DFT results

gaseous Ru(NH2)(hfac)(CO)2⁻ (doublet, anion of: amidodicarbonyl(hexafluoroacetylacetonato)ruthenium) was studied in ωB97X-D3(BJ), where its smallest angle subtended at ruthenium by its carbon and nitrogen neighbours equals 93 °, its widest C–Ru–N angle equals 166 °, its smallest angle subtended at ruthenium by its carbon and oxygen neighbours equals 92 °, its widest C–Ru–O angle equals 176 °, its smallest angle subtended at ruthenium by its nitrogen and oxygen neighbours equals 84 ° and its widest N–Ru–O angle equals 95 °.